Simulation summary

monoclinic gallium oxide, Ir$_\text{Ga}$, charge +1, spin 1/2, on the Ga site with 6 O at a mean 2.00 Å, about Cs symmetry, nucleus: O with 2 Ga at 1.88 Å and 1 Ir at 1.95 Å, 1.95 Å from the atom with the most spin / DD-PBE0 on HSE06 geometries / Fermi contact hyperfine coupling a$_{iso}$ of ¹⁷O -15.0 MHz / A$_{dip}$(¹⁷O) (A∥ = A$_{iso}$ + 2A_dip) -21.8 MHz / ¹⁷O nuclear quadrupole coupling e²Qq/h 5.24 MHz / Voronoi spin population of the atom 0.127 electrons
rutile SnO2 in P42/mnm, Os on Sn's site, charge +1, spin 3/2, about D2h symmetry, nucleus: O with 1 Os at 1.96 Å and 2 Sn at 2.11 to 2.13 Å, 1.96 Å from the atom with the most spin, mean of 4 alike / DD-PBE0 on HSE06 geometries / Fermi contact hyperfine coupling a$_{iso}$ of ¹⁷O -2.88 MHz / A$_{dip}$(¹⁷O) (A∥ = A$_{iso}$ + 2A_dip) -4.61 MHz / ¹⁷O nuclear quadrupole coupling e²Qq/h 6.12 MHz / Voronoi spin population of the atom 0.129 electrons